Simulation summary

| formula | symmetry | system | functional | remark | result |
|---|---|---|---|---|---|
| Ag3 Ni1 | #139 | - | PBEsol+SOC | doubtful: the average over energy may be far from the value at the Fermi level itself, and can even change the other way | density of states within about 0.2 eV of the Fermi level 0.540 states/eV per atom |
| ordered MnSn0.5Ge0.5 | #107 | +2% (001) biaxial strain | r²SCAN+SOC | - | density of states within about 0.2 eV of the Fermi level 0.743 states/eV per atom; mean Fermi velocity 1.330 10⁵ m/s; energy relative to the unstrained cell 9.543 meV/atom; mean in-plane stress, positive in tension 4.888 GPa |
| Cu1 Ni4 Pt3 | #139 | - | AM05+SOC | - | density of states within about 0.2 eV of the Fermi level 1.576 states/eV per atom; largest spin moment on one atom 0.487 μB; largest orbital moment on one atom, in size 0.078 μB |
| Pt1 Si4 Ti3 | #6 | - | rSCAN | - | density of states within about 0.2 eV of the Fermi level 0.568 states/eV per atom |
| Ca1 O1 Ru2 S5 | #8 | under uniaxial strain of -1% in the [100] direction | PBEsol | - | density of states within about 0.2 eV of the Fermi level 0.374 states/eV per atom; energy relative to the unstrained cell 0.523 meV/atom; uniaxial stress, positive in tension -0.947 GPa |
| Hf2VS6 | R-3 | - | rMGGAC | doubtful: the run may have ended in a false, metastable or unconverged electronic or spin state | density of states within about 0.2 eV of the Fermi level 0.464 states/eV per atom; spin polarisation near the Fermi level 90.82 %; largest spin moment on one atom 1.275 μB |
| TiNb4C4 | I4/m | +2% uniaxial strain along [110] | TPSS | - | density of states within about 0.2 eV of the Fermi level 0.483 states/eV per atom |
| Mn1 Ni6 Pd2 | #12 | - | r2SCAN | - | density of states within about 0.2 eV of the Fermi level 0.880 states/eV per atom; spin polarisation near the Fermi level -70.00 %; largest spin moment on one atom 3.742 μB |
| Zr3Ti3Sn2Si | P-62m | - | HISS+SOC | - | density of states within about 0.2 eV of the Fermi level 0.247 states/eV per atom |
| Ca1 N5 Zr4 | #87 | - | MS0 | - | density of states within about 0.2 eV of the Fermi level 0.250 states/eV per atom |
| Bi1 Ga1 Sn1 | #107 | -0.5% (100) biaxial strain | HSE06 | - | density of states within about 0.2 eV of the Fermi level 0.389 states/eV per atom; mean Fermi velocity 13.26 10⁵ m/s; energy relative to the unstrained cell 0.293 meV/atom; mean in-plane stress, positive in tension -0.358 GPa |
| Cu2 Ga2 La1 | #129 | - | HSEsol | - | density of states within about 0.2 eV of the Fermi level 0.513 states/eV per atom |